At the r2SCAN+rVV10//rev-vdW-DF2 level, the reaction N2H4* → 2 NH2* on Mo(110) precovered with 7.1 NH per nm² (1.12 nm² cell) (remark: not checked against measurements; the layer has a lower arrangement that the search missed; the search may have missed a lower arrangement of the layer) shows an energy change of the surface reaction, each species adsorbed on its own of -3.13 eV.